Calculated properties

MACE-MPA-0 (machine-learned potential) predicts that TiMnRu₂ (P4/mmm) has a bulk modulus of 236 GPa.
r²SCAN predicts that CsCl-type IrGa (Pm-3m) has a bulk modulus of 246 GPa.